Calculated properties

compound & symmetry & method & result \\
\hline
FeGeF$_{6}$ & P$\bar{1}$ & r2SCAN+U & mean Bader charge on iron atoms 1.66 e; mean Bader charge on germanium atoms 2.82 e; mean Bader charge on fluorine atoms -0.75 e \\
SrAg2SnSe2S2 & C2 & r2SCAN+rVV10 & mean Bader charge on silver atoms 0.33 e; mean Bader charge on strontium atoms 1.59 e; mean Bader charge on tin atoms 1.43 e; mean Bader charge on selenium atoms -0.85 e; mean Bader charge on sulfur atoms -0.99 e \\
LiMn$_{3}$(HSeO$_{3}$)$_{6}$(SeO$_{3}$)$_{2}$ & R$\bar{3}$ & r2SCAN+U & mean Bader charge on lithium atoms 0.92 e; mean Bader charge on manganese atoms 1.90 e; mean Bader charge on hydrogen atoms 0.64 e; mean Bader charge on selenium atoms 2.10 e; mean Bader charge on oxygen atoms -1.14 e \\
Sc$_{2}$FeNiC & P4/mmm & r2SCAN meta-GGA & mean Bader charge on scandium atoms 1.60 e; mean Bader charge on iron atoms -0.01 e; mean Bader charge on nickel atoms -1.35 e; mean Bader charge on carbon atoms -1.85 e \\
CsLiBeCl$_{4}$ & P2$_{1}$/m & r2SCAN+rVV10 & mean Bader charge on cesium atoms 0.88 e; mean Bader charge on lithium atoms 0.91 e; mean Bader charge on beryllium atoms 1.72 e; mean Bader charge on chlorine atoms -0.88 e \\
Sr$_{2}$CuS$_{3}$ & Immm & r2SCAN meta-GGA & mean Bader charge on strontium atoms 1.54 e; mean Bader charge on copper atoms 0.60 e; mean Bader charge on sulfur atoms -1.22 e \\
HfAlB$_{4}$ & P6/mmm & r2SCAN meta-GGA & mean Bader charge on hafnium atoms 1.57 e; mean Bader charge on aluminum atoms 2.36 e; mean Bader charge on boron atoms -0.98 e \\
KV(HPO$_{3}$)$_{2}$ & Cmc2$_{1}$ & r2SCAN+U & mean Bader charge on potassium atoms 0.90 e; mean Bader charge on vanadium atoms 2.08 e; mean Bader charge on hydrogen atoms -0.58 e; mean Bader charge on phosphorus atoms 3.68 e; mean Bader charge on oxygen atoms -1.53 e \\
Ca$_{4}$Ag$_{2}$ZnIn & R$\bar{3}$m & r2SCAN meta-GGA & mean Bader charge on calcium atoms 1.32 e; mean Bader charge on silver atoms -1.33 e; mean Bader charge on zinc atoms -1.18 e; mean Bader charge on indium atoms -1.45 e \\
EuZn$_{5}$ & P6/mmm & r2SCAN meta-GGA & mean Bader charge on europium atoms 1.26 e; mean Bader charge on zinc atoms -0.25 e \\
Mn$_{2}$Au$_{6}$Al & P4$_{2}$/mnm & r2SCAN meta-GGA & mean Bader charge on manganese atoms 1.06 e; mean Bader charge on gold atoms -0.69 e; mean Bader charge on aluminum atoms 2.00 e \\
Cs2KCdF5 & Immm & r2SCAN meta-GGA & mean Bader charge on cesium atoms 0.89 e; mean Bader charge on potassium atoms 0.92 e; mean Bader charge on cadmium atoms 1.46 e; mean Bader charge on fluorine atoms -0.83 e \\